Simulation summary

[DFT (PBEsol)] wolframite-type scandium niobate (P2/c, no. 13), substitutional Te impurity at the Nb site (Te_Nb), 1 in 4 (remark: doubtful: the moment doesn't fit the electron count, so bands are partly filled on this k-mesh): total spin moment ms of the cell = 0.566 Bohr magnetons, largest atomic spin magnetic moment = 0.084 Bohr magnetons
[MVS] Mg1 P1 Se3 (R-3, no. 148), 2D sheet, 3 layers: ionization potential = 6.5 eV
[DFT (PBEsol)] stannite Cu2ZnGeS4 (I-42m), Si substituting for Cu, 1 in 10: substitution energy E_sub = 2.5 eV
[hybrid DFT (HSE06)] iridium monoboride, film, in (100) orientation,, about 8 Å thick, with Co for the outermost Ir: net magnetic moment μ = 0.3 Bohr magnetons per atom
[HSEsol] C2 N1 O3 Ti6 (C2/m, no. 12): DOS near EF (about ±0.4 eV) = 0.311 states/eV per atom
[r²SCAN-L] Al5 Mo1 (C2/c, no. 15): DOS near EF (about ±0.4 eV) = 0.268 states/eV per atom
[hybrid DFT (HSE06)] Cs1 I3 K2 (I4/mmm, no. 139): G_VRH = 5.01 GPa, Young's modulus (Voigt–Reuss–Hill average) = 12.87 GPa, C11 = 16.11 GPa, C12 = 10.11 GPa, C13 = 3.39 GPa, C33 = 23.07 GPa
[optB88-vdW] C54 TiGe2 (Fddd): DOS near EF (about ±0.2 eV) = 0.386 states/eV per atom
[hybrid DFT (HSE06)] Cs3CdCl5 (I4/mcm), neutral Cd vacancy, 36-atom cell: computed E_LUMO − E_HOMO = 2.360 eV
[DFT (r2SCAN)] Mg3 Ni4 Sc1 (P4/mmm, no. 123), neutral vacant Sc site (Va_Sc), 32-atom cell (remark: doubtful: the average over energy may be far from the value at the Fermi level itself, and can even change the other way): DOS near EF (about ±0.4 eV) = 0.509 states/eV per atom
[rMS-RPBEl] Mo6 Ta1 Ti2 (C2/m, no. 12) (remark: doubtful: it includes the strain energy of another functional's geometry): formation energy from the elements = -0.1 eV atom⁻¹
[DFT (r2SCAN)] Al1 Ca1 Mg1 Pt2, film, in (100) orientation,, about 10 Å thick, with Ga for the outermost Al (remark: doubtful): DOS near EF (about ±0.2 eV) = 0.379 states/eV per atom